Computed values

When Ca4AuCu (I422) is calculated with DFT-HSE06, the formation enthalpy is -0.29 eV atom⁻¹.
When Ba3STe2 (I4/mmm) is calculated with SCAN+rVV10, the formation enthalpy is -2.12 eV atom⁻¹.
We ran DFT (LDA) on PdAu3N (Pm-3m) and found that its formation enthalpy is 0.55 eV atom⁻¹.
When K2NaZnF6 (I4/m) is calculated with DFT-PBEsol, the formation enthalpy is -2.40 eV atom⁻¹.
When Na4AgCl5 (R-3m) is calculated with DFT-PBEsol, the formation enthalpy is -1.56 eV atom⁻¹.
When Sc3HfAl2Rh6 (Immm) is calculated with DFT-PBEsol, the formation enthalpy is -1.02 eV atom⁻¹.
We ran rev-vdW-DF2 on YBiS2Se (P2/m) and found that its formation enthalpy is -1.24 eV atom⁻¹.
When Mg4Nb2Pd3Au3 (I4/mmm) is calculated with r2SCAN+D3(BJ)+SOC, the formation enthalpy is -0.51 eV atom⁻¹.